Simulation summary

zinc-blende ZnS(110) with one H2S per top-layer Zn, one third dissociated to SH + H, C atom (in C5H16NSi, which has no bond to the surface; bonded to 3 H and N; one of 2 alike) of reacted SiMe3(NMe2) (turned into C5H16NSi (with H from the slab, with no bond to the surface)), at a coverage of 0.82/nm² by r2SCAN on r2SCAN+rVV10 geometries (remark: the surface is metastable, as it has a lower form; other products may be lower) → Bader atomic charge q(C) in the electronic ground state 0.31 e, final-state partial charge on C from Bader analysis, including the charge of the core hole -0.78 e, screening electrons gained by the adsorbate with the core hole (Bader count, which overstates charge transfer) 0.13, range of initial-state C 1s core-level shifts among like atoms (max − min) 0.10 eV
Co(0001) (clean surface), C atom (in CH3Al; bonded to 3 H and Al) of reacted AlMeCl2 (split into CH3Al (on Co) and 2 × Cl (on Co)), at a coverage of 1.19/nm² by r2SCAN on r2SCAN+rVV10 geometries (remark: other products may be lower; the hole is probably overscreened in this small cell) → final-state partial charge on C from Bader analysis, including the charge of the core hole -1.36 e, screening electrons gained by the adsorbate with the core hole (Bader count, which overstates charge transfer) 0.88
TiN(100) (clean surface), C atom (bonded to 3 H and O; one of 3 alike) of intact adsorbed Si(nPr)(OMe)3, at a coverage of 0.56/nm² by r2SCAN on r2SCAN+rVV10 geometries → Bader atomic charge q(C) in the electronic ground state 0.50 e, range of initial-state C 1s core-level shifts among like atoms (max − min) 0.33 eV
bare (110)-oriented surface of rutile-structured SnO2, C atom (in C5H7O2; bonded to 3 H and C; one of 2 alike) of reacted acetylacetone (enol) (split into C5H7O2 (on Sn) and H (on O)), at a coverage of 0.78/nm² by r2SCAN on r2SCAN+rVV10 geometries (remark: other products may be lower) → Bader atomic charge q(C) in the electronic ground state 0.02 e, final-state partial charge on C from Bader analysis, including the charge of the core hole -1.13 e, screening electrons gained by the adsorbate with the core hole (Bader count, which overstates charge transfer) 0.14
Ru(0001) surface with a monolayer of hydrogen adsorbed at fcc hollow sites, C atom (in C16H41HfN4, which has no bond to the surface; bonded to 2 H, N and C; C-N 1.50 Å, C-C 1.52 Å; one of 3 alike) of reacted Hf(NEt2)4 (turned into C16H41HfN4 (with H from the slab, with no bond to the surface)), at a coverage of 0.63/nm² by r2SCAN on r2SCAN+rVV10 geometries (remark: other products may be lower; the hole is probably overscreened in this small cell) → final-state partial charge on C from Bader analysis, including the charge of the core hole -0.80 e, screening electrons gained by the adsorbate with the core hole (Bader count, which overstates charge transfer) 0.29
bare (0001) β-Si3N4, C atom (bonded to 3 H and Si; one of 2 alike) of intact adsorbed SiMe2(NMe2)2, at a coverage of 0.67/nm² by r2SCAN on r2SCAN+rVV10 geometries (remark: the surface is metastable, as it has a lower form; at best metastable, as a reacted form is lower) → Bader atomic charge q(C) in the electronic ground state -0.70 e, final-state partial charge on C from Bader analysis, including the charge of the core hole -1.38 e, screening electrons gained by the adsorbate with the core hole (Bader count, which overstates charge transfer) 0.16, range of initial-state C 1s core-level shifts among like atoms (max − min) 0.09 eV
bare Mo(110), C atom (in CH3Al; bonded to 3 H and Al) of reacted AlMeCl2 (split into CH3Al (on Mo) and 2 × Cl (on Mo)), coverage 0.89 per nm² by r2SCAN on r2SCAN+rVV10 geometries (remark: other products may be lower) → Bader atomic charge q(C) in the electronic ground state -0.74 e
bare cubic TaN(100), distorted, C atom (bonded to 3 H and C) of intact adsorbed BuSH, coverage 0.65 per nm² by r2SCAN on r2SCAN+rVV10 geometries (remark: the thin slab distorts; the surface is metastable, as it has a lower form; the hole is probably overscreened in this small cell) → final-state partial charge on C from Bader analysis, including the charge of the core hole -1.12 e, screening electrons gained by the adsorbate with the core hole (Bader count, which overstates charge transfer) 0.43
bare W(110), C atom (bonded to H and 2 C, and to W of the surface; C-C 1.44 to 1.45 Å, C-surface W 2.52 Å; one of 2 alike) of intact adsorbed benzaldehyde, coverage 0.88 per nm² by r2SCAN on r2SCAN+rVV10 geometries → Bader atomic charge q(C) in the electronic ground state -0.24 e, final-state partial charge on C from Bader analysis, including the charge of the core hole -1.23 e, screening electrons gained by the adsorbate with the core hole (Bader count, which overstates charge transfer) 0.83
aminated monoclinic HfO2(001), with 3.8 bridging NH2 and 3.8 bridging OH per nm², C atom (in C5HF6O2; bonded to O and 2 C; one of 2 alike) of reacted hexafluoroacetylacetone (enol) (split into C5HF6O2 (on Hf) and H (on O)), coverage 0.95 per nm² by r2SCAN on r2SCAN+rVV10 geometries (remark: the surface is metastable, as it has a lower form; other products may be lower; less sure, as electrons probably drifted into a level that the hole pulls down) → final-state partial charge on C from Bader analysis, including the charge of the core hole -0.20 e, screening electrons gained by the adsorbate with the core hole (Bader count, which overstates charge transfer) 0.20
Nb2N [#162], V_N–C complex, lowest-energy N site, C coordinated to 6 Nb by r²SCAN → Bader charge on C -1.87 e, C Bader volume 10.8 Å³
4H-SiC [#186], Si-site Ir (IrSi), 4H host, defect of charge +1 at the Si site having 4 C atoms between 1.88 and 1.89 Å away by r²SCAN → C Bader charge averaged over 4 atoms located 2.0 Å from the center of the defect -2.07 e, Si Bader charge averaged over 10 atoms located 3.1 Å from the center of the defect 2.73 e, Bader charge of one C atom 3.1 Å from the defect center -2.70 e, C Bader charge averaged over 3 atoms located 3.6 Å from the center of the defect -2.73 e
hydroxylated α-Al2O3(0001), with 15.3 bridging OH per nm², C atom (in C4H13AlNO; bonded to 3 H and N; one of 2 alike) of the adsorbed product of the step O-AlH2(NEtMe2)* + H2O → O-AlH(OH)(NEtMe2)* + H2 (earlier: AlH3(NEtMe2) binds at O-H and loses H as H2), coverage 0.73 per nm² by r2SCAN on r2SCAN+rVV10 geometries (remark: the product may have lower forms) → Bader atomic charge q(C) in the electronic ground state 0.26 e, final-state partial charge on C from Bader analysis, including the charge of the core hole -0.80 e, screening electrons gained by the adsorbate with the core hole (Bader count, which overstates charge transfer) 0.09, range of initial-state C 1s core-level shifts among like atoms (max − min) 0.06 eV
bare hexagonal La2O3(0001) surface, C atom (bonded to 3 H and Si; one of 2 alike) of intact adsorbed SiMe2(NMe2)2, at a coverage of 0.83/nm² by r2SCAN on r2SCAN+rVV10 geometries → Bader atomic charge q(C) in the electronic ground state -0.66 e
hydroxylated monoclinic ZrO2(-111), with 4.5 bridging OH per nm², C atom (bonded to 2 O and C) of intact adsorbed tBuCOOH, coverage 0.75 per nm² by r2SCAN on r2SCAN+rVV10 geometries (remark: at best metastable, as a reacted form is lower; less sure, as electrons probably drifted into a level that the hole pulls down) → final-state partial charge on C from Bader analysis, including the charge of the core hole 0.49 e, screening electrons gained by the adsorbate with the core hole (Bader count, which overstates charge transfer) 0.23
AlN(10-10) with coadsorbed NH2 and H, one on each first-layer Al and N atom, respectively, C atom (in C2H5Zn; bonded to 3 H and C) of the adsorbed product of the step N-H* + ZnEt2 → N-ZnEt* + C2H6, at a coverage of 1.08/nm² by r2SCAN on r2SCAN+rVV10 geometries (remark: the product may have lower forms) → Bader atomic charge q(C) in the electronic ground state 0.02 e, final-state partial charge on C from Bader analysis, including the charge of the core hole -1.10 e, screening electrons gained by the adsorbate with the core hole (Bader count, which overstates charge transfer) 0.14